DFT results

## TiO(SO4) [Cc]
r²SCAN+D4 results
static dielectric constant: 11.6

## GeOsS [#31]
r2SCAN results
static dielectric constant: 27.5

## BaLiO4V [#82]
r2SCAN results
static dielectric constant: 8.5

## H7K4P3 [#146]
r2SCAN results
static dielectric constant: 6.2